Simulation summary

1. Sr₂MnTaO₆ (space group No. 87): PBE crystal density 6.58 g/cm^3, ΔE vs. competing phases 0 meV atom⁻¹, cohesive energy Ec 6.10 eV atom⁻¹
2. FeCuP (space group No. 129): r2SCAN crystal density 6.92 g/cm^3, ΔE vs. competing phases 114 meV atom⁻¹, cohesive energy Ec 4.17 eV atom⁻¹, D(EF) 0.20 per eV per atom
3. RbKPd (space group F-43m): r²SCAN+rVV10 crystal density 3.19 g/cm^3, ΔE vs. competing phases 167 meV atom⁻¹, cohesive energy Ec 1.91 eV atom⁻¹
4. BaNi2P4 (space group I4/mmm): PBE crystal density 5.03 g/cm^3, ΔE vs. competing phases -32 meV atom⁻¹, cohesive energy Ec 4.31 eV atom⁻¹, D(EF) 0.39 per eV per atom
5. LaHf₃TaO₁₀ (space group No. 8): PBE crystal density 7.62 g/cm^3, ΔE vs. competing phases 27 meV atom⁻¹, cohesive energy Ec 7.53 eV atom⁻¹
6. CoFeF₆ (space group No. 12): r²SCAN+U crystal density 3.65 g/cm^3, ΔE vs. competing phases 8 meV atom⁻¹
7. neodymium hafnate (space group No. 227): r2SCAN crystal density 8.28 g/cm^3, ΔE vs. competing phases -65 meV atom⁻¹; vs lab value: density = 8.38 g/cm³
8. KMn2SbO (space group I4mm): r2SCAN crystal density 4.30 g/cm^3, cohesive energy Ec 3.38 eV atom⁻¹, D(EF) 0.158 per eV per atom
9. Rb₂AgVSe₄ (space group No. 70), non-spin-polarized: r²SCAN+rVV10 crystal density 4.45 g/cm^3, cohesive energy Ec 3.58 eV atom⁻¹
10. SrMnO4 (space group P21/c): r²SCAN+U crystal density 4.02 g/cm^3
11. Rb₄AuI₃ (space group No. 139): r2SCAN crystal density 3.91 g/cm^3, ΔE vs. competing phases 22 meV atom⁻¹, cohesive energy Ec 2.62 eV atom⁻¹
12. CNSeI (space group Pnma): r2SCAN crystal density 3.41 g/cm^3, ΔE vs. competing phases 486 meV atom⁻¹, cohesive energy Ec 3.57 eV atom⁻¹
13. MgMoN₂ (space group No. 194): r2SCAN crystal density 6.38 g/cm^3, ΔE vs. competing phases -228 meV atom⁻¹, cohesive energy Ec 5.30 eV atom⁻¹
14. KEuS₂ (space group No. 166): PBE crystal density 3.82 g/cm^3, ΔE vs. competing phases -63 meV atom⁻¹, cohesive energy Ec 3.86 eV atom⁻¹, D(EF) 1.11 per eV per atom
15. Ca₂FeIrO₆ double perovskite: r2SCAN crystal density 6.22 g/cm^3, ΔE vs. competing phases 7 meV atom⁻¹, cohesive energy Ec 5.39 eV atom⁻¹, D(EF) 0.08 per eV per atom
16. Sr(ClO3)2 (space group Fdd2): r²SCAN+rVV10 crystal density 3.13 g/cm^3, ΔE vs. competing phases 185 meV atom⁻¹, cohesive energy Ec 3.24 eV atom⁻¹; vs lab value: density = 3.15 g/cm³ (orthorhombic, single crystal)
17. Rb5AuSn4 (space group P-1): r2SCAN crystal density 4.05 g/cm^3, ΔE vs. competing phases 29 meV atom⁻¹, cohesive energy Ec 2.36 eV atom⁻¹
18. NbAl₄ (space group No. 129): r2SCAN crystal density 4.20 g/cm^3, ΔE vs. competing phases 31 meV atom⁻¹, cohesive energy Ec 4.51 eV atom⁻¹, D(EF) 0.18 per eV per atom
19. TaPO₂N₂ (space group No. 9): r²SCAN+rVV10 crystal density 8.18 g/cm^3, ΔE vs. competing phases 171 meV atom⁻¹, cohesive energy Ec 6.19 eV atom⁻¹
20. Y₄Cu₇Be₂Si₇ (space group No. 25): PBE crystal density 5.45 g/cm^3, cohesive energy Ec 4.58 eV atom⁻¹, D(EF) 0.28 per eV per atom
21. VIrB (space group Pnma): r2SCAN crystal density 12.51 g/cm^3, ΔE vs. competing phases 190 meV atom⁻¹, cohesive energy Ec 6.52 eV atom⁻¹, D(EF) 0.67 per eV per atom
22. YBC₃ (space group No. 55): PBE crystal density 4.48 g/cm^3, ΔE vs. competing phases 36 meV atom⁻¹, cohesive energy Ec 7.08 eV atom⁻¹, D(EF) 0.14 per eV per atom
23. MgIr₂Se₄ (space group No. 227): r2SCAN crystal density 7.96 g/cm^3, ΔE vs. competing phases 51 meV atom⁻¹, cohesive energy Ec 4.36 eV atom⁻¹
24. Cs₃PtF (space group No. 63): r2SCAN crystal density 5.79 g/cm^3, ΔE vs. competing phases 52 meV atom⁻¹, cohesive energy Ec 2.90 eV atom⁻¹